Calculated properties

Within vdW-DF3-opt1, VNiGa(110) (#107) (slab thickness = 15.1 Å) (remark: doubtful: it includes the strain energy of another functional's geometry) is found to have a surface energy of 2.1 J/m².
Within r²SCAN, the neutral oxygen vacancy (V_O) (site 5 of 8) in CaLa3Fe4O12 (#6) (40-atom host supercell) is found to have a maximum atomic displacement in the host lattice of 0.198 Å.
Pb substituting for Ti (site 1 of 2) in BaTiO3 (C2221) (1 in 6) was studied in r²SCAN, where its lattice parameter a equals 5.816 Å, its cell parameter along the b axis equals 10.03 Å, its c-axis lattice parameter equals 14.20 Å, its mean distance between the dopant and its 6 nearest neighbours equals 2.142 Å and its volume change per atom equals 3.675 %.
Within r²SCAN+rVV10, Hf4Ru3Ir (I4/mmm) is found to have an electronic density of states near the Fermi level (within about 0.2 eV) of 0.497 states/eV per atom.
Within GGA-PBEsol, Hf6CN (#149) is found to have an E_f of -0.8 eV/atom.
YSbS3(010) (#11) (slab thickness = 10.1 Å) was studied in HSE06, where its computed energy gap equals 2.1 eV.
Within HSE06, a (11-20) surface slab of Ge4C (slab thickness ca. 7 Å, Miller indices {110} in the underlying cubic lattice, Si substitution at the outermost Ge positions) is found to have an electronic density of states near the Fermi level (within about 0.2 eV) of 0.291 states/eV per atom.
Ba substituting for K (site 1 of 2) in K2ScTlI6 (R3) (1 in 8) was studied in r²SCAN+D3(BJ)-ATM, where its computed width of the largest electronic gap close to E_F equals 2.452 eV and its computed electronic gap between occupied and empty levels equals 0.000 eV.
The (100) surface of Mg2HfGa5 (I4/mmm) (10.0 Å film) was studied in GGA-PBEsol, where its work function Φ equals 4.0 eV.
Within GGA-PBEsol, In4Al2P3Sb3 (#146) is found to have an E_f of -0.1 eV/atom.
Zn substituting for Au (6-fold site) in Au2BrI (Cmme) (1 in 16) was studied in r²SCAN+rVV10, where its computed width of the largest electronic gap close to E_F equals 0.909 eV and its computed electronic gap between occupied and empty levels equals 0.000 eV.
The (010) surface of Cd2HgZn2S5 (Cm) (7.9 Å film) was studied in r²SCAN, where its computed lowest direct bandgap equals 2.002 eV.